Computed values

With r²SCAN+rVV10, we obtain for the (11-20) surface of MgCuP in P63mc (9.9 Å film) (remark: doubtful: the cells may differ in a second way, such as a distortion that only some of them made, so their differences needn't come from the stated change) an E_surf of 1.02 J/m².

Calculations on the (100) surface plane of HfSr2S4 in Pbam, orthorhombic (d_slab = 7.3 Å) with optPBE-vdW (remark: doubtful: it includes the strain energy of another functional's geometry) yield an E_surf of 0.98 J/m².

With r2SCAN meta-GGA, we obtain for the (100) surface plane of Al3In2P2As3 in Imm2, orthorhombic (d_slab = 6.1 Å) an E_surf of 0.83 J/m².

Calculations on the (010) surface plane of PdRb2O2 in Immm, orthorhombic (d_slab = 9.2 Å) with DFT-LDA (remark: doubtful: it includes the strain energy of another functional's geometry) yield an E_surf of 1.00 J/m².